Calculated properties

Calculations on the ligand transfer F* + BCl3 → Cl* + BFCl2, which hands Cl to a top Zn atom (originally bonded to 5 F) on ZnF2(110) (1.65 nm² cell) with r²SCAN+rVV10 yield a length of the new Cl-Zn bond in the product of 2.54 Å.